{"compound": "O vacancy with 2 N in place of 2 O beside it near the interface of Al2O3 on cation-terminated In0.5Ga0.5As(001)", "system": "In₀.₅Ga₀.₅As side, 0.1 Å from interface 1, i.e. the upper (001) face of In₀.₅Ga₀.₅As with cation termination meeting Al₂O₃", "method": "TASK", "remark": "one site in one model; one charge is only metastable; the same calculation in HSE06 missed its lab check", "thermodynamic charge transition level ε(+2/+1) referenced to the In₀.₅Ga₀.₅As valence band maximum [eV]": -0.88, "thermodynamic charge transition level ε(+2/0) referenced to the In₀.₅Ga₀.₅As valence band maximum [eV]": -0.86, "thermodynamic charge transition level ε(+1/0) referenced to the In₀.₅Ga₀.₅As valence band maximum [eV]": -0.84}